Calculated properties

Within HSE03, the (0 1 0) surface plane of indium aluminum antimonide (InAl2Sb3) [Imm2] (6.7 Å film) is found to have an ionization potential of 5.1 eV.
Within DFT-r2SCAN, the (0 0 1) surface plane of sodium phosphide (NaP) [P2_12_12_1] (5.0 Å film) is found to have an ionization potential of 2.8 eV.
the Sb2OS2 (1 1 0) surface [Cmc2_1] (11.1 Å film) was studied in vdW-DF-cx, where its ionization potential equals 5.5 eV.
Within DFT (LDA), the (1 1 0) surface plane of perite (PbBiO2Cl) (15.3 Å film) is found to have an ionization potential of 5.6 eV.
Within DFT-r2SCAN, the PbClBr (0 1 0) surface [Pnma] (9.1 Å film) is found to have an ionization potential of 7.2 eV.
the Mn2As2O7 (1 1 0) surface [C2/m] (15.7 Å film) was studied in r2SCAN+rVV10 (remark: not the ground state), where its ionization potential equals 5.5 eV.
Within DFT-r2SCAN, the Zn2SnSiAs4 (1 0 0) surface [I-42m] (5.7 Å film) is found to have an ionization potential of 5.4 eV.
Within DFT-HSE06, the (0 1 0) surface plane of scandium tungsten nitride (ScWN3) [P2_1/m] (6.9 Å film) is found to have an ionization potential of 5.0 eV.
the Mg3BN3 (1 1 0) surface [P4/mmm] (8.7 Å film) was studied in DFT-r2SCAN, where its ionization potential equals 3.9 eV.
Within r2SCAN+rVV10, a two-dimensional crystal of Pb3CdSSe3 [Imm2] (2 layers) (remark: doubtful) is found to have an ionization potential of 4.7 eV.
Within DFT-HSE06, the (010) surface of Sc2Se3 [P21/m] (13.3 Å film) is found to have an ionization potential of 6.2 eV.
Within SOGGA, the Ag3PTe4 (1 0 0) surface [Pmn2_1] (4.3 Å film) is found to have an ionization potential of 4.5 eV.